## WGeSi in Cmcm, orthorhombic, (010) facet, 4.0 Å film
DFT (r2SCAN) results
electron work function: 4.45 eV

## lithium in Im$\bar{3}$m, cubic, (110) facet, 14.6 Å film
PBE+D3(BJ) results
electron work function: 3.48 eV
observed: Li (bcc, Im-3m): work function 2.9 eV (polycrystal, field emission)

## Li$_{4}$NiPdAs$_{4}$ in C2/m, monoclinic, (100) facet, 12.6 Å film
DFT (r2SCAN) results
electron work function: 3.37 eV

## Au in Fm-3m, (001) surface, 6.2 Å film
rSCAN results
electron work function: 5.21 eV
observed: work function 5.47 eV (fcc, single crystal, (001) face)